{"compound": "BaMoO4Cl", "space_group": "C2/m", "method": "r2SCAN+rVV10", "electron effective mass m* [m_0]": 14.00}
{"compound": "Cs4SrHg3F12", "space_group": "Im-3m", "method": "r2SCAN", "electron effective mass m* [m_0]": 0.55}